First-principles data

crystal  space group  system  method  remark  result
layered hexagonal (held flat) AlN with Ca on 8.33% of the cation sites and Zr on 8.33% of the cation sites  -  clamped to the wurtzite phase's (0001) plane at -3% biaxial strain, one quasi-random Al40Ca4Zr4N48 cell  r2SCAN+rVV10  not checked against measurements  a-axis lattice parameter 3.110 Å; unit-cell parameter c 5.053 Å
h-BN  No. 194  silicon–vacancy complex (SiB–VN), at the measured lattice, charge -1, spin 1/2, about C2 symmetry, nucleus: B with 3 N at 1.43 to 1.47 Å, 3.02 Å from the atom with the most spin, mean of 2 alike  DD-PBE0 on HSE06 geometries  -  ¹¹B Fermi contact term A_iso 2.70 MHz; A_dip(¹¹B) (A∥ = A_iso + 2A_dip) 0.59 MHz; boron-11 quadrupole coupling constant (QCC) 3.61 MHz; net unpaired spin inside the atomic Voronoi polyhedron 0.006 electrons
Cu(100) (clean surface)  -  ordered monolayer of the phosphonic acid C6H6F9O3P (R-PO(OH)2 → RPO3H* + ½ H2, R = 1H,1H,2H,2H-perfluorohexyl), 2.63 molecules/nm², 1 per cell  BEEF-vdW on rev-vdW-DF2 geometries  this kind of calculation missed its lab check; such changes were mostly too negative  ΔΦ -0.53 eV
cubic AsGa  No. 216  Au dopant on the Ga sublattice at the As-core Lomer dislocation (pure edge), Burgers vector 1/2⟨110⟩, line along ⟨110⟩, glide plane (001), core structure: 5/7 ring, one defect per 16.0 Å of line  dielectric-dependent r2SCAN hybrid on r2SCAN geometries  the same calculation in r2SCAN missed its lab check in Si; includes the potential of a charged line, which depends on the cell; the crystal between the cell's cores is strongly sheared  Eb to the dislocation, attraction positive, EF − E_VBM = 47% of Eg, q = -2 at the core and -1 in the bulk 1.73 eV